Compound & Symmetry & Case & Theory & Remark & Result & experiment \\
\hline
BaScBSe₄ & P2₁/m & - & DFT-r2SCAN & has imaginary modes & electronic permittivity 6.83; refractive index 2.61; birefringence 0.208; reflectance below the gap 0.199; electronic polarisability 26.8 Å³ per formula unit; highest polar longitudinal frequency 604 cm-1 & - \\
BaDy₂PdO₅ & P4/mbm & - & DFT-r2SCAN & - & rms displacement along one axis at 0 K (Ba) 0.036 Å; rms displacement along one axis at 0 K (Dy) 0.030 Å; rms displacement along one axis at 0 K (Pd) 0.031 Å; rms displacement along one axis at 0 K (O) 0.059 Å & - \\
C₈H₁₀CoN₄O₆S₂ & P1̄ & - & r2SCAN+rVV10 & without LO-TO splitting & top optical phonon 3494 cm-1 & - \\
φ-AgIn₂ & - & In 3d core level, reference: indium, in space group 139 & DFT-r2SCAN & - & binding energy from the Fermi level 443.87 eV; binding energy shift -0.03 eV; initial state part of the shift -0.05 eV; screening part of the shift 0.02 eV & - \\
2H-MoS2 & P63/mmc & - & r2SCAN and r2SCAN+rVV10 & - & static permittivity 11.8 & static permittivity 15.4 (2H, in the basal plane, infrared reflectivity) \\
Li₂Pd & P6/mmm & - & r2SCAN+SOC & The undoped crystal's own electrons and holes change the coefficient by 10 μV/K or more up to 10²¹ per cm³ at 300 K, up to 10²¹ at 600 K and up to 10²¹ at 900 K, and the second set's often at heavier doping and lower temperature too. Those values, of which some even have their sign reversed, hang on the overlap, and on giving electrons and holes the same relaxation time. HSE06 gives these bands no gap & undoped conductivity over relaxation time (300 K) 750 ×10¹⁸ per Ω m s; undoped conductivity over relaxation time (600 K) 740 ×10¹⁸ per Ω m s; undoped conductivity over relaxation time (900 K) 740 ×10¹⁸ per Ω m s & - \\
α-V2O5 & Pmmn & - & DFT-HSE06 & - & electronic permittivity 4.73; refractive index 2.18; birefringence 0.411; reflectance below the gap 0.137; electronic polarisability 11.4 Å³ per formula unit & electronic permittivity 4, refractive index 2.42 \\
MgMo₃S₄ & P1̄ & - & DFT-HSE06 & - & electronic permittivity 10.4; refractive index 3.23; birefringence 0.239; reflectance below the gap 0.277; electronic polarisability 25.7 Å³ per formula unit & - \\
CdIn₂SnAs₄ & I4̄2m & temperature: 300 K & r2SCAN+rVV10 & - & lattice thermal conductivity (a) 12 W/(m K); lattice thermal conductivity (b) 12 W/(m K); lattice thermal conductivity (c) 12 W/(m K) & - \\
CdGaAsS & R3m & n-type conduction & r2SCAN+SOC & - & Seebeck coefficient at 300 K (doping 1e+18 per cm³) -178 μV/K; Seebeck coefficient at 300 K (doping 1e+19 per cm³) -56 μV/K & - \\
NiAs₂O₆ & P3̄1m & - & r2SCAN+U and HSE06 & - & strongest infrared line 556 cm-1; strongest infrared line's intensity 2814 km/mol; total infrared intensity 5996 km/mol; highest polar longitudinal frequency 781 cm-1 & - \\
Ag3BiCd2O6 & C2/m & - & r2SCAN+SOC & The undoped crystal's own electrons and holes change the coefficient by 10 μV/K or more up to 10²¹ per cm³ at 300 K, up to 10²¹ at 600 K and up to 10²¹ at 900 K, and the second set's often at heavier doping and lower temperature too. Those values, of which some even have their sign reversed, hang on the overlap, and on giving electrons and holes the same relaxation time. r2SCAN can close a real gap. HSE06 gives these bands a gap of 0.76 eV & undoped conductivity over relaxation time (300 K) 4.5 ×10¹⁸ per Ω m s; undoped conductivity over relaxation time (600 K) 8.6 ×10¹⁸ per Ω m s; undoped conductivity over relaxation time (900 K) 13 ×10¹⁸ per Ω m s & - \\
LiYCu2P2 & P-3m1 & - & DFT-r2SCAN & - & plasma energy (a) 1.8 eV; plasma energy (c) 1.9 eV & - \\
ZnAlAsS & R3m & positive charge carriers (holes) & r2SCAN+SOC & - & Seebeck coefficient at 300 K (doping 1e+18 per cm³) 419 μV/K; Seebeck coefficient at 300 K (doping 1e+19 per cm³) 233 μV/K; Seebeck coefficient at 300 K (doping 1e+20 per cm³) 106 μV/K; Seebeck coefficient at 300 K (doping 1e+21 per cm³) 43 μV/K & - \\
MgNiGe2O6 & C2/c & - & r2SCAN+U and HSE06 & - & electronic permittivity 3.40; ionic permittivity 4.62; refractive index 1.84; birefringence 0.039; reflectance below the gap 0.088; electronic polarisability 11.5 Å³ per formula unit & - \\
Na₂CrCl₄ & P2₁/c & - & r2SCAN+U & - & vibrational free energy (50 K) 28 meV/atom; vibrational free energy (100 K) 24 meV/atom; vibrational free energy (200 K) 3 meV/atom; vibrational free energy (298 K) -29 meV/atom; vibrational free energy (600 K) -170 meV/atom; vibrational free energy (1000 K) -417 meV/atom & - \\
ScAgSn & P6̄2m & - & HSE06+SOC & - & undoped Seebeck coefficient (300 K) -17 μV/K; undoped Seebeck coefficient (600 K) -15 μV/K; undoped Seebeck coefficient (900 K) -4 μV/K & - \\
Zn₂Sn₂SbAs₃ & C2 & positive charge carriers (holes) & HSE06+SOC & - & Seebeck coefficient at 300 K (doping 1e+18 per cm³) 344 μV/K; Seebeck coefficient at 300 K (doping 1e+19 per cm³) 176 μV/K; Seebeck coefficient at 300 K (doping 1e+20 per cm³) 78 μV/K; Seebeck coefficient at 300 K (doping 1e+21 per cm³) 32 μV/K & - \\
perovskite BiInO₃ & Pna2₁ & positive charge carriers (holes) & r2SCAN+SOC & - & highest power factor over relaxation time (300 K) 25 ×10¹⁰ W/(m K² s); highest power factor over relaxation time (600 K) 30 ×10¹⁰ W/(m K² s); highest power factor over relaxation time (900 K) 28 ×10¹⁰ W/(m K² s) & - \\
AgNb₃O₈ & Ibam & - & r2SCAN+SOC & - & undoped conductivity over relaxation time (900 K) 0.00012 ×10¹⁸ per Ω m s & - \\
ZnV₂O₂F₈ & P1̄ & - & r2SCAN+rVV10 & - & vibrational free energy (50 K) 63 meV/atom; vibrational free energy (100 K) 61 meV/atom; vibrational free energy (200 K) 49 meV/atom; vibrational free energy (298 K) 29 meV/atom; vibrational free energy (600 K) -68 meV/atom; vibrational free energy (1000 K) -252 meV/atom & - \\
TaRhSi & Pnma & - & HSE06+SOC & - & undoped carriers of each sign (300 K) 5e+20 per cm³; undoped carriers of each sign (600 K) 5.8e+20 per cm³; undoped carriers of each sign (900 K) 7e+20 per cm³ & - \\
Fr₄RbHg₃F₁₂ & Im3̄m & - & DFT-r2SCAN & - & mean phonon frequency (Fr) 41 cm-1; mean phonon frequency (Rb) 115 cm-1; mean phonon frequency (Hg) 104 cm-1; mean phonon frequency (F) 177 cm-1 & - \\
RhSi₂O(PO₄)₃ & P321 & - & DFT-r2SCAN & - & rms displacement along one axis at 0 K (Rh) 0.032 Å; rms displacement along one axis at 0 K (Si) 0.041 Å; rms displacement along one axis at 0 K (P) 0.040 Å; rms displacement along one axis at 0 K (O) 0.060 Å & - \\